{"formula": "KGdTe2", "sg": "R-3m", "case": "-0.8% uniaxial strain along [0001]", "xc": "r2SCAN meta-GGA", "lowest zone-centre optic mode frequency (negative when imaginary) [cm-1]": 89.12}
{"formula": "Sc3AsS2Se4", "sg": "Cm", "case": "+0.75% strain applied along the [010] axis", "xc": "HSE06+D3(BJ)", "lowest zone-centre optic mode frequency (negative when imaginary) [cm-1]": 70.86}
{"formula": "Sc2InN3", "sg": "C2/m", "xc": "r2SCAN meta-GGA", "lowest zone-centre optic mode frequency (negative when imaginary) [cm-1]": 130.9, "isotropic average of the lattice thermal conductivity tensor at room temperature [W m-1 K-1]": 11.29, "average κ_L at room temperature (isotopically pure) [W m-1 K-1]": 11.30}
{"formula": "Mg2In", "sg": "Pmmn", "xc": "MACE-MPA-0 (machine-learned potential)", "lowest zone-centre optic mode frequency (negative when imaginary) [cm-1]": 42.66}
{"formula": "Nb2IrPt5", "sg": "I4/mmm", "case": "-2% uniaxial strain along [100]", "xc": "GGA-PBEsol", "lowest zone-centre optic mode frequency (negative when imaginary) [cm-1]": 68.62}
{"formula": "Y2Ge2O7", "sg": "C2/m", "case": "+1% biaxial strain in the (001) plane", "xc": "GGA-PBEsol", "lowest zone-centre optic mode frequency (negative when imaginary) [cm-1]": -31.88}
{"formula": "VInSbF6", "sg": "P3", "case": "+2% biaxial strain in (0001), no Poisson relaxation", "xc": "r²SCAN+rVV10", "lowest zone-centre optic mode frequency (negative when imaginary) [cm-1]": 70.43}
{"formula": "HfTeSe", "sg": "C2/m", "case": "+1.5% (100) biaxial strain", "xc": "optB88-vdW", "lowest zone-centre optic mode frequency (negative when imaginary) [cm-1]": 47.50}
{"formula": "Mn3Mo", "sg": "Immm", "xc": "SevenNet-0 (machine-learned potential)", "remark": "doubtful: it relaxed to a cell whose proportions differ from the given one's by over 8%", "lowest zone-centre optic mode frequency (negative when imaginary) [cm-1]": 84.32}
{"formula": "Hg5S2Se3", "sg": "R3m", "xc": "GGA-PBEsol", "lowest zone-centre optic mode frequency (negative when imaginary) [cm-1]": 17.36, "κ_lat ⊥ c at room temperature [W m-1 K-1]": 0.890}
{"formula": "CaCl4", "sg": "P-1", "xc": "GGA-PBEsol", "lowest zone-centre optic mode frequency (negative when imaginary) [cm-1]": 42.85, "one-third of the trace of the high-frequency dielectric tensor": 3.890, "polarization-averaged long-wavelength refractive index": 1.972}
{"formula": "Mg2ZnCdTi2O8", "sg": "Imm2", "xc": "GGA-PBEsol", "lowest zone-centre optic mode frequency (negative when imaginary) [cm-1]": 26.93, "one-third of the trace of the high-frequency dielectric tensor": 4.951, "polarization-averaged long-wavelength refractive index": 2.225}